Simulation summary

| Compound | Case | Functional | Remark | Zn 1s binding energy shift without final-state effects, relative to the Zn average in the defect-free film [eV] | ΔEB(Zn 1s, initial state) with respect to the same site in the defect-free cell [eV] |
|---|---|---|---|---|---|
| amorphous InGaZnO4 | Zn atom (bonded to 5 O; 1.99 Å from the defect) at an O vacancy (charge +2; the missing O was bonded to 1 In and 3 Zn; nearest metals Zn at 2.0 Å, Zn at 2.1 Å, In at 2.3 Å, Zn at 2.6 Å and In at 3.2 Å) | r2SCAN meta-GGA | not checked against measurements; a learned potential made the glass; without the cell's charged background, about 0.2 eV higher per unit of positive charge; with the core hole its sign may differ | 0.26 | 0.70 |
| amorphous In-Ga-Zn oxide (In:Ga:Zn = 3:1:1) | Zn atom (neighbours O at 1.95, 1.99 and 2.03 Å; H at 1.63 Å; nearest metal Zn at 2.79 Å; 1.63 Å from the defect) at interstitial H (charge -1; as H on metal; nearest metals Zn at 1.6 Å, Zn at 1.7 Å, In at 2.6 Å, In at 2.7 Å and In at 3.5 Å) | r2SCAN meta-GGA | not checked against measurements; a learned potential made the glass; usually not the lowest form at this charge; includes a lasting rearrangement of the glass; without the cell's charged background, about 0.2 eV higher per unit of positive charge; with the core hole its sign may differ | 0.19 | 0.34 |
| amorphous InGaZnO_x (In/Ga/Zn molar ratio 3/1/2) | Zn atom (bonded to 4 O; 2.92 Å from the defect) at an O vacancy (charge +2; the missing O was bonded to 1 In, 1 Ga and 2 Zn; nearest metals Ga at 1.9 Å, In at 2.4 Å, Zn at 2.4 Å, Zn at 2.9 Å and Zn at 3.0 Å) | r2SCAN meta-GGA | not checked against measurements; a learned potential made the glass; includes a lasting rearrangement of the glass; without the cell's charged background, about 0.2 eV higher per unit of positive charge; with the core hole its sign may differ | 0.14 | 0.21 |
| amorphous InGaZnO_x (In/Ga/Zn molar ratio 5/1/6) | Zn atom (bonded to 5 O; 3.90 Å from the defect) at an O vacancy holding two H (charge +2; as one H on metal and a hydroxyl; the missing O was bonded to 1 In and 3 Zn; nearest metals Zn at 1.8 Å, In at 2.0 Å, Zn at 2.4 Å, Zn at 2.4 Å and In at 3.6 Å) | r2SCAN meta-GGA | not checked against measurements; a learned potential made the glass; includes a lasting rearrangement of the glass; without the cell's charged background, about 0.2 eV higher per unit of positive charge; with the core hole its sign may differ | 0.17 | 0.35 |
| amorphous InGaZnO_x (In/Ga/Zn molar ratio 4/2/3) | Zn atom (bonded to 3 O and 1 H; to 4 O without the defect; 1.71 Å from the defect) at an O vacancy holding one H (charge +1; as H on metal; the missing O was bonded to 1 In, 1 Ga and 2 Zn; nearest metals Zn at 1.8 Å, Zn at 2.1 Å, In at 2.5 Å, Ga at 2.9 Å and Zn at 3.4 Å) | r2SCAN meta-GGA | not checked against measurements; a learned potential made the glass; without the cell's charged background, about 0.2 eV higher per unit of positive charge; with the core hole its sign may differ | 0.77 | 0.42 |
| a-InZnO (In:Zn = 1:3) | Zn atom (bonded to 4 O; 3.66 Å from the defect) at an O vacancy holding two H (charge +2; as one H on metal and a hydroxyl; the missing O was bonded to 1 In and 3 Zn; nearest metals Zn at 1.9 Å, Zn at 1.9 Å, In at 2.4 Å, Zn at 2.5 Å and Zn at 3.0 Å) | r2SCAN meta-GGA | not checked against measurements; a learned potential made the glass; without the cell's charged background, about 0.2 eV higher per unit of positive charge; with the core hole its sign may differ | -0.26 | -0.02 |
| a-InZnO (In:Zn = 1:5) | Zn atom (with a share of the trapped electrons; neighbours O at 1.95 and 2.03 Å; H at 1.78 Å; nearest metal Zn at 2.42 Å; 1.78 Å from the defect) at an O vacancy holding one H (charge -1; as H on metal; the missing O was bonded to 4 Zn; nearest metals Zn at 1.8 Å, Zn at 1.9 Å, Zn at 2.2 Å, Zn at 2.8 Å and Zn at 3.4 Å) | r2SCAN meta-GGA | not checked against measurements; a learned potential made the glass; it may ionize in a larger cell; metals trap two of the electrons, and in HSE06 such forms are almost never as stable as charge +1; without the cell's charged background, about 0.2 eV higher per unit of positive charge; with the core hole its sign may differ | 1.40 | 1.12 |
| amorphous InGaZnO_x (In/Ga/Zn molar ratio 1/3/2) | Zn atom (bonded to 4 O; 3.61 Å from the defect) at an O vacancy holding one H (charge -1; as H on metal; the missing O was bonded to 1 In, 1 Ga and 2 Zn; nearest metals Ga at 1.5 Å, Zn at 1.9 Å, Zn at 2.6 Å, In at 2.7 Å and Ga at 3.6 Å) | r2SCAN meta-GGA | not checked against measurements; a learned potential made the glass; it may ionize in a larger cell; metals trap two of the electrons, and in HSE06 such forms are almost never as stable as charge +1; without the cell's charged background, about 0.2 eV higher per unit of positive charge; with the core hole its sign may differ | -0.13 | -0.26 |